Calculated properties

Task: estimate the HSE06 result for TaTiNb4Si4 (P4/m) (+0.5% isotropic strain within the (001) plane).
Answer: calculated band gap 0.00 eV

Q: What does AM05 give for TiMoSi (Ima2)?
A: The calculated band gap is 0.00 eV.

Task: estimate the r²SCAN+D3(BJ)-ATM result for CaAl2S4 (Cccm).
Answer: energy of formation -1.70 eV per atom

Task: estimate the HSE06 result for MgTiRuIr (F-43m).
Answer: bulk modulus 206 GPa

Task: estimate the r2SCAN result for LuInSi2O7 (C2).
Answer: longitudinal speed of sound in a polycrystal 6.678 km/s, transverse speed of sound in a polycrystal 3.448 km/s and elastic Debye temperature 497.7 K

Task: estimate the rVV10 result for Au2AsPSe8 (P1).
Answer: volume 29.0 Å³ per atom

Task: estimate the PBEsol+SOC result for FePd2Cu (P4/mmm).
Answer: calculated band gap 0.00 eV

Task: estimate the PBEsol result for Lu3Al (Pm-3m).
Answer: elastic constant C44 50.70 GPa, Poisson's ratio (Hill average) 0.207, longitudinal speed of sound in a polycrystal 3.507 km/s, transverse speed of sound in a polycrystal 2.132 km/s and elastic Debye temperature 243.5 K

Q: What does HISS+SOC give for A15 Ti3Au (remark: without LO-TO splitting)?
A: The top optical phonon is 328 cm⁻¹.

Q: What does MACE-MPA-0 (machine-learned potential) give for Mo2ZrN (Cmmm) (using the Hf2ZrN cell parameters) (remark: without LO-TO splitting)?
A: The top optical phonon is 311 cm⁻¹.

Q: What does PBEsol give for Co3Ga2Ge2 (Immm) (remark: without LO-TO splitting)?
A: The top optical phonon is 293 cm⁻¹.

Task: estimate the HSE06 result for CuAlTe2 (R3m) (+4.5% [1-100] uniaxial strain).
Answer: lowest optical phonon at the zone centre (negative if imaginary) 41.34 cm⁻¹